First-principles data

Q: What does PET-OMat-S+D3(BJ) (machine-learned potential) give for V_Na[0] in ordered NaCl0.5Br0.5 (#166) (28-atom cell, from the pure elements)?
A: The defect formation energy is 4.06 eV.

Q: What does DFT (PBE) give for P substituting for O (site 3 of 4) in LuScSi2O7 (C2) (1 in 21) (remark: doubtful: it includes the strain energy of another functional's geometry)?
A: The substitution energy is 6.82 eV.

Task: estimate the DFT (PBE) result for In substituting for Si (next to 1 Co, 3 Si and 3 V) in VCo2Si6 (P-3m1) (1 in 24).
Answer: density of states within about 0.4 eV of the Fermi level 0.476 states/eV per atom

Q: What does HSE06 hybrid DFT give for a (11-20) slab of ordered Si0.5Ge0.25Sn0.25 (#160) (6.1 Å film, hydrogen-capped)?
A: The computed smallest direct gap is 2.135 eV.